DFT results

CuCdI3 [R-3m, #166]
functional: optB86b-vdW
total magnetic moment per atom: 0.00 μB/atom